First-principles data

compound  space group  system  functional  remark  result
Pb3ZnSTe2Se  Pm  -  HSE03  -  enthalpy of mixing ΔH_mix from the Amm2 end members Pb3ZnSTe3 and Pb3ZnSSe3 11.18 meV atom⁻¹
W2IrRh  P4/mmm  -  BEEF-vdW  -  ρλ perpendicular to the c-axis 7.414 10⁻¹⁶ Ω m²; c-axis resistivity–mean free path product 11.62 10⁻¹⁶ Ω m²
SrLa2Al2  Cmmm, orthorhombic  -  DFT-PBEsol  -  density of electronic states g(E) within roughly 0.2 eV on either side of the Fermi level 1.267 states/eV per atom; G_VRH 16.75 GPa; Young's modulus (Voigt–Reuss–Hill average) 41.93 GPa; Drude ħω_p (rms average over x, y and z) 2.588 eV; directionally averaged resistivity–mean free path product 21.63 10⁻¹⁶ Ω m²; ν_VRH 0.251
NaCaLaF6  P3, trigonal  -  DFT-HSE06  -  theoretical E_gap 9.55 eV
LaAgAlSi2  I4mm, tetragonal  -  LDA (VWN)  -  density of electronic states g(E) within roughly 0.2 eV on either side of the Fermi level 0.265 states/eV per atom
CsLiHgSe2  I-4m2, tetragonal  -  DFT-HSE06  -  unit-cell parameter a 4.413 Å; cell length c 14.90 Å; ρ 5.702 g/cc; average distance from each atom to its closest neighbor 2.914 Å
AgMgAsS4  I-4, tetragonal  -  BEEF-vdW  -  V/N 23.7 Å3/atom
Sn3As2Se6  P-3, trigonal  -  PET-OMat-S (machine-learned potential)  -  bulk modulus B0 31 GPa
Y2Ag2TeSSe2  Cm, monoclinic  -  MACE-MPA-0 (machine-learned potential)  -  G_VRH 24.51 GPa; Young's modulus (Voigt–Reuss–Hill average) 63.00 GPa; Γ-point frequency of the computational cell's topmost phonon branch 223.9 1/cm; enthalpy of mixing ΔH_mix from the Cmm2 end members YAgSSe and YAgTeSe 3.804 meV atom⁻¹; ν_VRH 0.285; longitudinal wave velocity of the polycrystalline aggregate 3.752 km s⁻¹
KCoTe2  R3m, rhombohedral  -  DFT (LDA)  without LO-TO splitting  highest optical phonon frequency at Γ 237 1/cm
Al2InSe2S2  Cm  -  r2SCAN+D3(BJ)  -  formation energy per atom -0.84 eV atom⁻¹
TaVCu6Zn4  I4/mmm, tetragonal  -  r2SCAN+SOC  -  V/N 12.8 Å3/atom
WMoTe4  Cmm2, orthorhombic  -  PBEsol+DMFT  -  largest long-lived d-shell local moment in the paramagnetic state 0.025 μ_B; largest instantaneous d-electron local moment 1.778 μ_B
DyYTi4Co4  Cmmm, orthorhombic  -  DFT-r2SCAN  doubtful  V/N 16.8 Å3/atom
ZrVBr6  P-31m, trigonal  P = 3 GPa  r2SCAN+D3(BJ)-ATM  -  theoretical E_gap 1.01 eV
Mg2Hg2Te3Se  Fmm2  -  DFT-r2SCAN  -  V/N 32.8 Å3/atom
RaAuTeF  P4/nmm, tetragonal  -  DFT-PBEsol  doubtful: the gap is so narrow that the bands may be inverted  hole effective mass (harmonic mean over directions) 0.275 m₀
MoPt5  P2/m  -  EAM (force field)  -  V/N 15.2 Å3/atom
Ba3V2O8  R-3m  -1.5% biaxial strain in the (0001) plane, other dimensions held  PET-OMat-S (machine-learned potential)  -  E_strain 3.433 meV atom⁻¹; average in-plane stress (tensile positive) -2.267 GPa
Sb3GaN2As2  Cmm2, orthorhombic  using the In3GaN2As2 cell parameters  DFT-PBEsol  -  lowest ω_opt(Γ) (< 0 if imaginary) -120.9 1/cm
Na4SSe  P4/mmm, tetragonal  -  B1WC  -  theoretical minimum direct energy gap 3.195 eV
Nb3AlCN  P-3m1, trigonal  -  r2SCAN+SOC  -  V/N 13.3 Å3/atom
Sr3PBr3  Pm-3m, cubic  -  DFT-HSE06  -  ρ 3.710 g/cc; average distance from each atom to its closest neighbor 3.102 Å; unit-cell parameter a 6.204 Å; ⟨d⟩ from the P site to its 6 NNs 3.102 Å
CoPt2  Immm, orthorhombic  using the RhPt2 cell parameters  DFT-PBEsol  -  lowest ω_opt(Γ) (< 0 if imaginary) 90.38 1/cm